Computed values

AgC2N3 (space group P3121); r2SCAN+rVV10 shifted to the HSE06 gap; n(0): 2.00; high-frequency dielectric constant: 3.99; index of refraction at 589 nm: 2.06; long-wavelength refractive-index anisotropy: 0.655; Δn(589 nm): 0.717; Abbe value: 24
CaPb2SnCl8 (space group P2/m, #10); r2SCAN+rVV10 shifted to the HSE06 gap; n(0): 1.98; high-frequency dielectric constant: 3.91; index of refraction at 589 nm: 2.05; long-wavelength refractive-index anisotropy: 0.045; Δn(589 nm): 0.043; Abbe value: 18
Ba3LaRuIrO9 (space group P63mc, #186); r2SCAN shifted to the HSE06 gap; n(0): 2.57; high-frequency dielectric constant: 6.58; index of refraction at 589 nm: 1.66; long-wavelength refractive-index anisotropy: 0.479; Δn(589 nm): 0.261; E_onset (direct absorption, α = 1/μm): 1.46 eV
KVF6 (space group R-3, #148); r2SCAN shifted to the HSE06 gap; n(0): 1.67; high-frequency dielectric constant: 2.78; index of refraction at 589 nm: 1.70; long-wavelength refractive-index anisotropy: 0.011; Δn(589 nm): 0.010; Abbe value: 25
RbBa2IrO4 (space group I4/mmm, #139); r2SCAN shifted to the HSE06 gap; n(0): 2.07; high-frequency dielectric constant: 4.27; index of refraction at 589 nm: 2.17; long-wavelength refractive-index anisotropy: 0.165; Δn(589 nm): 0.202; E_onset (direct absorption, α = 1/μm): 2.27 eV
C7H8N2O2 (space group P-1, #2); r2SCAN+rVV10 shifted to the HSE06 gap; n(0): 1.84; high-frequency dielectric constant: 3.37; index of refraction at 589 nm: 1.94; long-wavelength refractive-index anisotropy: 0.737; Δn(589 nm): 0.942; E_onset (direct absorption, α = 1/μm): 3.70 eV
Cu3(PO4)2 (space group P21/c, #14); r2SCAN shifted to the HSE06 gap; n(0): 1.87; high-frequency dielectric constant: 3.51; index of refraction at 589 nm: 1.92; long-wavelength refractive-index anisotropy: 0.187; Δn(589 nm): 0.222; Abbe value: 22
C6H15NO4 (space group C2, #5); r2SCAN+rVV10 shifted to the HSE06 gap; n(0): 1.55; high-frequency dielectric constant: 2.40; index of refraction at 589 nm: 1.56; long-wavelength refractive-index anisotropy: 0.052; Δn(589 nm): 0.055; Abbe value: 73